Simulation summary

When a surface Ru atom (bonded to 2 H and 9 Ru; level with the adsorbate-free surface's top heavy atom) beside reacted SiH2(NEt2)2 (turned into C8H23N2Si (with H from the slab, on Ru)) on Ru(0001) slab with H adatoms in threefold fcc sites at full monolayer coverage (coverage 0.63 per nm²) is calculated with RPBE ΔSCF on r2SCAN+rVV10 geometries (remark: its lab check passed, but had no case like this; other products may be lower), the binding energy of the Ru 3d5/2 photoemission line (zero at the Fermi level, calibrated using one measured line) is 279.68 eV and the XPS chemical shift of Ru 3d5/2 from the substrate component is -0.32 eV.